DFT results

- tantalum niobium silicide TaNbSi2 (space group R-3m, rhombohedral), in the TaMoSi2 lattice: DFT-PBEsol computed E_gap 0.00 eV
- CaCo9Cd2 (space group P4/mbm): DFT-PBE ΔEf 0.10 eV atom⁻¹
- AlB2N2P (space group P3m1, trigonal): DFT-PBEsol cell volume per atom 9.4 Å^3/atom
- alpha-GaN: DFT-PBEsol lowest Γ-point phonon frequency excluding acoustic modes (imaginary reported as negative) 137.9 cm^-1, average high-frequency dielectric constant 5.839, isotropically averaged refractive index n(λ → ∞) 2.416; vs measured: electronic permittivity 5.47 (from refractive index squared), refractive index 2.4 (wurtzite, at 555 nm, 300 K)
- α-Sr3P2O8 (space group R-3m), -0.8% biaxial strain in the (0001) plane: DFT (LDA) me* 0.46 m₀
- Ga2AlAs3 (space group P3m1), on the lattice of In2AlAs3: PET-OMat-S (machine-learned potential) Voigt–Reuss–Hill shear modulus 33.17 GPa, isotropic Young's modulus in the Voigt–Reuss–Hill (VRH) scheme 71.43 GPa, c11 75.92 GPa, c12 6.56 GPa, c13 2.46 GPa, c33 78.35 GPa
- smithsonite (ZnCO3), ε_biax = +1.6% in the (0001) plane, all other strains zero: PBE0@PBE computed E_gap 6.57 eV
- GeBi2Sb2Te7 (space group P-3m1, trigonal), -1.5% uniaxial strain parallel to [11-20]: DFT (LDA) strain energy per atom 1.364 meV/atom, tension-positive uniaxial stress -0.958 GPa
- platinum tin silicide Pt2SnSi (space group Pmc2_1, orthorhombic): DFT-PBE ρ 12.29 g/cc, mean nearest-neighbour distance 2.449 Å, a 3.810 Å, lattice constant b 6.488 Å, lattice parameter c 5.870 Å, Sn-site bond length averaged over the 8 nearest neighbours 2.877 Å
- intermetallic Fe3Co3PtNi5 (space group Pm, monoclinic): DFT-PBEsol a 5.012 Å, lattice constant b 3.513 Å, lattice parameter c 7.891 Å, ρ 10.46 g/cc, mean nearest-neighbour distance 2.433 Å, interaxial angle β in the conventional cell 107.8 degrees
- Ge2SbGaTe5 (space group P3m1, trigonal): PBE+rVV10L cell volume per atom 28.3 Å^3/atom
- barium manganese fluoride BaMnF4 (space group Cmc2_1, orthorhombic), ferromagnetic: DFT-PBE largest local magnetic moment (spin contribution) 4.566 Bohr magnetons; vs measured: BaMnF4 (Cmc21): ordered moment 4.8 μB (for Mn, neutron diffraction)
- tantalum niobium silicide Ta3NbSi4 (space group Pmmm, orthorhombic): DFT-PBE cell volume per atom 17.1 Å^3/atom
- alpha-PbO2-type GeO2 (space group Pbcn, orthorhombic): SevenNet-l3i5 (machine-learned potential) ΔEf -1.57 eV atom⁻¹; vs measured: GeO2 (phase not stated): formation enthalpy -580 kJ/mol (298 K)
- Ti4AlC2Bi (space group P-6m2, hexagonal): DFT-PBEsol near-Fermi-level density of states (DOS, window half-width ≈ 0.2 eV) 0.440 states/eV per atom
- Mn2SeTe (space group P2/m), -3% uniaxial strain along [001]: DFT-PBEsol largest local magnetic moment (spin contribution) 4.213 Bohr magnetons